{"formula": "otherwise H-terminated Si(001)-(2×1) with rebonded SB steps", "case": "reaction SbH3(g) → SbH2* + H* (dissociative adsorption) at the two atoms of the upper terrace's last dimer (bare Si and bare Si), lateral cell area of 4.73 nm²", "xc": "HSE06-D3(BJ)//r2SCAN+rVV10 with a CCSD(T) cluster correction", "remark": "r2SCAN+rVV10 missed its lab check on barriers; a barrierless path may exist; a lower path may exist", "activation energy with respect to the adsorbed reactant [eV]": 0.16, "relative energy of the transition state (zero = separated reactants) [eV]": -0.07, "energy barrier of the reverse step [eV]": 2.55, "overall reaction barrier, maximum energy rise from any state to a subsequent state [eV]": 0.16}
{"formula": "interstitial C in the coincidence interface between N-terminated WC-type TaN(0001) and Si-terminated CoSi2(111)", "case": "areal solute density 1/0.86 nm⁻², commensurate 7:12 surface cells, θ = 10.9°, ε(TaN) = -2.2%, -2.2%", "xc": "RPBE", "remark": "the same calculation in r2SCAN missed its lab check; an idealized interface, with no sites tried inside the TaN; it's nearly two separate defects in one place; a lower structure may exist; the clean interface may be only metastable; a lower, rearranged form isn't counted; the conductor would break within itself first; the fracture surfaces are metastable", "Δ(2γ_int) per solute atom in the Rice-Wang model, solute on the CoSi2 fracture surface (negative = embrittling) [eV]": 1.36}
{"formula": "protonolysis reaction InF3(g) + CH3CH2OH(g) → In(CH3CH2O)F2(g) + HF(g)", "xc": "ωB97M-V//ωB97X-D3(BJ)", "298 K reaction enthalpy [kJ mol⁻¹]": 18.0, "free enthalpy of reaction ΔrG at 100 °C and 1 bar [kJ mol⁻¹]": 22.7, "free enthalpy of reaction ΔrG at 200 °C and 1 bar [kJ mol⁻¹]": 24.6, "free enthalpy of reaction ΔrG at 300 °C and 1 bar [kJ mol⁻¹]": 26.5, "free enthalpy of reaction ΔrG at 400 °C and 1 bar [kJ mol⁻¹]": 28.4}
{"formula": "bare Cu(111)", "case": "C atom (bonded to 3 H and C; one of 6 alike) of intact adsorbed Mo(NtBu)2(NMe2)2, coverage 0.67 per nm²", "xc": "PBEsol ΔSCF on r2SCAN+rVV10 geometries", "remark": "its lab check passed, but had no case like this; the hole is probably overscreened in this small cell; a charge-transfer final state, so the main line may lie higher", "C 1s core-level binding energy relative to EF (calibrated against one experimental peak) [eV]": 285.19}
{"formula": "bare ruthenium (0001) substrate", "case": "gain peak (mostly the antisymmetric C-H stretch of CH3 bonded to Pt) in the infrared difference spectrum (after less before, reacting groups only, field normal to the surface, 20 cm-1 line width) of the step Pt(MeCp)Me3 → C9H15Pt* + H* (Pt(MeCp)Me3 dissociates at a C-H bond of the ring's methyl), A_cell = 1.0 nm²", "xc": "r2SCAN+rVV10", "remark": "not checked against measurements; the product may have lower forms", "IR intensity increase ΔI per cell, as one line of the same peak height [km/mol]": 42}
{"formula": "gas-phase protolysis of Si(CH3)3(N(CH3)2) by HBr to SiBr(CH3)3 + HN(CH3)2", "xc": "transition-state theory with Eckart tunneling on ωB97M-V//ωB97X-D3(BJ)", "remark": "this method missed its lab check on rates; overstated, as the saddle lies below the reactants", "high-pressure-limit log₁₀(reaction efficiency per collision) at 100 °C": -6.3, "high-pressure-limit log₁₀(reaction efficiency per collision) at 200 °C": -6.1, "high-pressure-limit log₁₀(reaction efficiency per collision) at 300 °C": -5.9, "high-pressure-limit log₁₀(reaction efficiency per collision) at 400 °C": -5.8}
{"formula": "tetragonal MgZnSe2", "sg": "P-4m2", "case": "substitutional rhodium on the zinc site (RhZn), alloy with ordered site occupancies", "xc": "HSE06 hybrid DFT", "spectral width of the emission at T = 300 K (h⁺ capture, initial q = -1) [eV]": 0.37}
{"formula": "alpha-GaN", "case": "vacancy-manganese pair (VN–MnGa), charge 0, spin 5/2, about Cs symmetry, nucleus: Ga with 4 N at 1.92 to 1.96 Å, 3.18 Å from the atom with the most spin, mean of 2 alike", "xc": "r2SCAN on HSE06 geometries", "remark": "the isotropic part lacks core polarization; in a test radical the isotropic part was over 25% off the all-electron value", "A_iso(⁶⁹Ga) [MHz]": 10.1, "dipolar hyperfine coupling T(⁶⁹Ga) (A∥ = A_iso + 2T) [MHz]": 0.71}